Within HSE06 hybrid DFT, substitutional zirconium on the hafnium site neighboring substitutional magnesium on the hafnium site in monoclinic HfO₂ [P2₁/c, #14] (charge -1, spin 1/2, about C1 symmetry, nucleus: O with 1 Zr at 1.97 Å, 1 Mg at 2.02 Å and 1 Hf at 2.07 Å, 2.77 Å from the atom with the most spin) (remark: this charge is never the stable one) is found to have a l = 1 component of the spin population in the atom's PAW sphere of 0.018 electrons. A surface O atom (bonded to H and 2 Al, and to Al of the adsorbate; 0.1 Å above the adsorbate-free surface's top heavy atom) beside the adsorbed product of the step O-AlMe(OiPr)* + H2O → O-Al(OH)(OiPr)* + CH4 (earlier: AlMe2(OiPr) monomer binds at O-H and loses Me as CH4) on (0001)-oriented α-Al₂O₃ with its surface hydroxylated to 15.3 bridging OH per nm² (areal coverage of 0.73 per square nanometer) was studied in r2SCAN+rVV10 (remark: the product may have lower forms), where its r(O-H) equals 0.97 Å, its minimum O–Al bond length equals 1.87 Å, its longest O-Al bond distance equals 2.17 Å and its interatomic distance of the O-Al bond (substrate to adsorbate) equals 1.91 Å. The reaction Mg-O-H* + TiCl4 → Mg-O-TiCl3* + HCl (next cycle's ligand exchange; following O-H* + MgCp2 → O-Mg(C5H5)* + CpH and then O-Mg(C5H5)* + H2O → O-Mg(OH)* + CpH; the grafted Mg is bonded to two O and one OH of the surface) on (101) face of α-cristobalite (SiO₂) bearing 4.9 single silanols (≡Si–OH) per square nanometre (lateral cell size 1.63 nm²) was studied in r2SCAN+rVV10 (remark: the reference surface relaxed to a lower form; the starting fragment isn't quite the equation's), where its saddle-point distance R(H···Cl) of the bond formed in the reaction equals 1.70 Å, its saddle-point distance R(Ti···O) of the bond formed in the reaction equals 1.80 Å, its saddle-point distance R(O···H) of the bond broken in the reaction equals 1.10 Å and its saddle-point distance R(Ti···Cl) of the bond broken in the reaction equals 3.23 Å. Within ωB97X-D3(BJ), the reactant complex (RC) for ScBr₃ + (CH₃)₂NNH₂ → Sc(CH₃N(CH₃)NH)Br₂ + HBr (protolysis, gas phase) (total electron spin 0) is found to have an entropy change from the isolated reactants at 298 K and 1 bar of -170.0 J/(mol K) and a q_Hirshfeld (first reactant fragment) of -0.47 e. Within PBEsol on HSE06 geometries, substitutional nitrogen on the oxygen site neighboring substitutional fluorine on the oxygen site in HfZrO₄ [Pc, #7] (polar orthorhombic phase, Hf and Zr in alternate (001) planes, charge -1, spin 1/2, on the O site with 1 Hf and 2 Zr at a mean 2.11 Å and the O site with 2 Hf and 2 Zr at a mean 2.19 Å, about C1 symmetry, nucleus: Zr with 6 O at 2.11 to 2.41 Å and 1 F at 2.17 Å, with the most spin) is found to have a ∫(ρ↑ − ρ↓) dV over the atom's Voronoi cell of 0.335 electrons. Within HSE06 hybrid DFT, Ru on Zn's site in zinc-blende ZnS [F-43m] is found to have a highest stable charge state of 2 e and a q_min (lowest stable charge state) of -1 e. Within rev-vdW-DF2, the band of the C-H stretch of CH2 bonded to C and N (mixed with the C-H stretch of CH3 bonded to N; the lower in wavenumber of 2 such; 4 modes per cell) at the reacting site after the step N-H* + Hf(NEtMe)4 → N-Hf(NEtMe)3* + HNEtMe on (0001) surface of β-Si₃N₄ bearing 6.0 NH₂ and 6.0 NH per square nanometer (A_cell = 1.5 nm²) (remark: such values missed their lab check in r2SCAN+rVV10; the product may have lower forms) is found to have an intensity-weighted mean harmonic frequency of 2800 1/cm. Within rev-vdW-DF2, decomposition of adsorbed CCHCHCCO to adsorbed CCHCHC and adsorbed CO on the Pt(111) surface (remark: this method missed its lab check) is found to have an E_a from the adsorbed reactant of 0.77 eV. the reaction Hf(CH3O)(MeCp)2(CH3)* → Hf(CH3O)(MeCp)(CH3)* + (MeCp)* on Hf/N-terminated HfN(100) was studied in r2SCAN+rVV10//rev-vdW-DF2 (remark: the same calculation in rev-vdW-DF2 missed its lab check; only an estimate, as no saddle converged), where its E_a from the adsorbed reactant equals 0.30 eV and its apparent activation energy relative to the gas-phase reactant equals -2.55 eV. the gas-phase ion-pair formation e⁻ + SnCl3(SMe) → SnCl3⁻ + SMe⁺ (rearranged) + e⁻ was studied in PBE0-D3(BJ)//ωB97X-D3(BJ) (remark: not checked against measurements), where its minimum energy thermochemically required for the reaction at 0 K equals 6.68 eV. A C atom (bonded to 2 H and 2 C) of intact adsorbed (3-aminopropyl)triethoxysilane on Cu(111) (clean surface) (areal coverage of 0.67 per square nanometer) was studied in RPBE ΔSCF on r2SCAN+rVV10 geometries (remark: not checked against measurements), where its core-level C 1s binding-energy shift (relative to C bonded to 2 H and 2 C in gaseous APTES, after adding the adsorbate-free surface's work function) equals -0.58 eV. the reaction Ir(CH2CHCH2)(CO)3(g) + 1/2 O3(g) → Ir(s) + CH2CCH2(g) + 3 CO(g) + 1/2 O2(g) + 1/2 H2O(g) was studied in RPBE//rev-vdW-DF2 (remark: this method missed its lab check, putting depositions too far uphill), where its ΔE_rxn (electronic) equals 1.15 eV, its Gibbs free energy change at 200 °C for gaseous reactants and products each at 1 bar equals -1.50 eV, its Gibbs free energy change at 300 °C for gaseous reactants and products each at 1 bar equals -2.01 eV and its Gibbs free energy change at 400 °C for gaseous reactants and products each at 1 bar equals -2.50 eV. Within harmonic transition-state theory on optB88-vdW//rev-vdW-DF2, the reaction Rh(acac)(cod)* → Rh(cyclo[CH2CH2CHCHCH2CHCHCH])(acac)* + H* on Rh(211) (acac: acetylacetonate, cod: 1,5-cyclooctadiene) (remark: the same calculation in rev-vdW-DF2 missed its lab check on barriers) is found to have a log10 of the forward rate coefficient in s⁻¹ at 200 °C of 8.9, a log10 of the forward rate coefficient in s⁻¹ at 300 °C of 9.6 and a log10 of the forward rate coefficient in s⁻¹ at 400 °C of 10.2. a single Se atom interacting with a perfect free-standing monolayer of 1H-WS₂ was studied in rev-vdW-DF2 on r2SCAN+rVV10 geometries (remark: r2SCAN+rVV10 missed the one such barrier measured; bonds of the sheet break open; new bonds form within the sheet; partly strain, at r2SCAN+rVV10's lattice constant), where its saddle-point energy for passage through the sheet relative to the isolated atom equals 5.65 eV. An O atom (bonded to 1 In and 3 Zn at 1.87 to 2.16 Å) in amorphous 1:1:2 indium-gallium-zinc oxide (quenched, defect-free, sample ID 7) was studied in HSE06 on r2SCAN geometries (remark: such values missed their lab check; a learned potential made the glass), where its ¹⁷O C_Q equals 2.22 MHz. Within PBEsol on r2SCAN geometries, cobalt diffusion by exchange with a vacancy in CuAl₂ [I4/mcm, #140] (Co substituting for Al together with an Al vacancy as the initial state, whose lowest-energy solute-vacancy complex places Co on an Cu site) (remark: not checked against measurements; the host rearranges differently round the pair and the lone vacancy) is found to have an impurity–vacancy binding energy (positive if attractive) of 0.55 eV.